Calculated properties

Task: estimate the HISS result for Ba2LaRuS2O4 [#139] (remark: not the ground state; doubtful: it includes the strain energy of another functional's geometry).
Answer: mixing energy relative to Ba2LaRuO6 and Ba2LaRuS6 in the Fm-3m structure 125.7 meV/atom